According to DFT (LDA), Sc2PtLi (Fm-3m) has a D(E) averaged from about 0.2 eV below to about 0.2 eV above EF of 0.649 states/eV per atom and a mean carrier speed at the Fermi energy of 2.617 10⁵ m/s.

At the optB88-vdW level, Ti3SiO8 (C2/m) (remark: doubtful) shows a conduction-band effective mass of 0.94 m_0.

According to GFN1-xTB (tight binding), MoSSe (P-6m2) (-2.4% uniaxial strain along [1-100]) (remark: doubtful: it relaxed to a cell whose proportions differ from the given one's by over 8%) has a lowest ω_opt(Γ) (< 0 if imaginary) of 18.96 cm⁻¹.

According to RPBE, gray tin (Sn) has a modulus of rigidity (Hill average) of 20.03 GPa, an E_Hill of 49.74 GPa, a C44 of 24.84 GPa, an aggregate shear-wave velocity VS of 1.975 km s⁻¹ and a ΘD (elastic) of 193.3 K. In experiments on it, the C44 is 36.2 GPa (gray tin, 300 K) and the Debye temperature is 210 K (gray, calorimetric, low-temperature limit). In experiments on Sn (I41/amd), the transverse speed of sound is 1670 m/s (298 K, rolled). In experiments on Sn (tetragonal, I41/amd), the shear modulus is 18 GPa (298 K). In experiments on Sn (β, I41/amd), the Young's modulus is 50 GPa.

At the DFT-r2SCAN level, ZrTaSi₂ (Pmc2₁) shows a ΔHf of -0.7 eV/atom.

According to DFT-PBEsol, Ti₃Ta₃C₄N₂ (P4mm) ([110], [001] shear strain component = +3.6%) has a D(E) averaged from about 0.4 eV below to about 0.4 eV above EF of 0.358 states/eV per atom.

At the HSEsol level, wurtzite SiGe (P63mc) shows a theoretical minimum direct band gap of 0.955 eV.

According to PW91, MnPtAgPb (F-43m) has a net magnetization of 1.1 μB per atom.

At the rSCAN level, ordered HgCaAs₀.₅Sb₀.₅ (P4mm) shows a D(E) averaged from about 0.2 eV below to about 0.2 eV above EF of 0.158 states/eV per atom.

At the Tersoff (force field) level, ordered Ge₀.₉₃₇₅Si₀.₀₆₂₅ (Pm) (at 3 GPa) shows a volume of 22 Å^3/atom.

According to vdW-DF-C09, K₂Na₂OI₂ (I4/mmm) has a theoretical energy band gap of 1.5 eV.

According to DFT (LDA), CdI2-type HfSe₂ (remark: without LO-TO splitting) has a highest-frequency Γ mode without LO–TO splitting of 219 cm⁻¹.